Calculated properties

Calculations on a (10-10) film of Sr6RhSb2 (about 8 Å thick (on the ordered crystal's own axes), with Ba for the outermost Sr) with r2SCAN yield a WF of 2.12 eV. With vdW-DF2, we obtain for Nb substituting for Si in BaSi2 (P4332) (1 in 16) a total magnetic moment per cell of 3 Bohr magnetons and a maximum spin magnetic moment on a single atom of 1.435 Bohr magnetons.